Computed values

Within DFT (PBEsol), MnTe [P6_3/mmc] (+6.75% [11-20]/[0001] shear strain) (remark: doubtful) is found to have a density of states within about 0.2 eV of the Fermi level of 0.354 states/eV per atom. CoAgCu2Al6 [P3m1] (+1.6% strain applied along the [0001] axis) was studied in DFT (PBEsol), where its density of states within about 0.2 eV of the Fermi level equals 0.215 states/eV per atom and its uniaxial stress, positive in tension equals 3.635 GPa. Within RPBE, CaCu5-type LaNi5 [P6/mmm] is found to have a density of states within about 0.2 eV of the Fermi level of 0.989 states/eV per atom, a spin polarisation near the Fermi level of -46.52 % and a largest spin moment on one atom of 0.356 μB. ZrN [P63/mmc] (-0.5% uniaxial strain along [0001]) was studied in r2SCAN meta-GGA, where its density of states within about 0.2 eV of the Fermi level equals 0.256 states/eV per atom, its energy relative to the unstrained cell equals 0.474 meV/atom and its uniaxial stress, positive in tension equals -2.521 GPa. Within DFT (PBE), CaCdO2 [P4/mmm] (cell parameters taken from CaCuO2) is found to have a density of states within about 0.2 eV of the Fermi level of 0.131 states/eV per atom. PdTe2 [P-3m1] (at 3 GPa) was studied in PW91, where its density of states within about 0.2 eV of the Fermi level equals 0.512 states/eV per atom. AuAlTeSe [P4/nmm] ((001) in-plane biaxial strain of -0.5%) was studied in rev-vdW-DF2, where its density of states within about 0.2 eV of the Fermi level equals 0.236 states/eV per atom, its energy relative to the unstrained cell equals 0.593 meV/atom and its mean in-plane stress, positive in tension equals -0.754 GPa. Within DFT-LDA, AgIn2 [R3m] (1 GPa) is found to have a density of states within about 0.2 eV of the Fermi level of 0.357 states/eV per atom. Within DFT (PBEsol), hexagonal close-packed Ti (+3.6% [0001]/[1-100] shear strain) is found to have a density of states within about 0.2 eV of the Fermi level of 1.080 states/eV per atom, a mean Fermi velocity of 2.668 10⁵ m/s, an energy relative to the unstrained cell of 3.234 meV/atom and a shear stress of 1.575 GPa. Hf3ZrN4 [Cmmm] (+1.5% strain applied along the [001] axis) was studied in WC, where its density of states within about 0.2 eV of the Fermi level equals 0.311 states/eV per atom. WTaGe2Si2 [P4mm] was studied in DFT (PBEsol), where its density of states within about 0.2 eV of the Fermi level equals 0.253 states/eV per atom. A sheet of HfVS4 (+1% biaxial strain in its plane) was studied in MS2, where its density of states within about 0.2 eV of the Fermi level equals 0.243 states/eV per atom, its spin polarisation near the Fermi level equals 88.11 % and its largest spin moment on one atom equals 1.103 μB. CoSb2 [Pnnm] was studied in SCAN, where its density of states within about 0.2 eV of the Fermi level equals 0.278 states/eV per atom. Within revTPSS, Si2CGe [P3m1] is found to have a density of states within about 0.2 eV of the Fermi level of 0.244 states/eV per atom. TiMn2B6 [R-3m] was studied in DFT (PBEsol), where its density of states within about 0.2 eV of the Fermi level equals 0.427 states/eV per atom, its spin polarisation near the Fermi level equals -0.04 % and its largest spin moment on one atom equals 1.606 μB. ZrMoN2 [R-3m] was studied in DFT (PBEsol), where its density of states within about 0.2 eV of the Fermi level equals 0.548 states/eV per atom and its mean Fermi velocity equals 4.804 10⁵ m/s.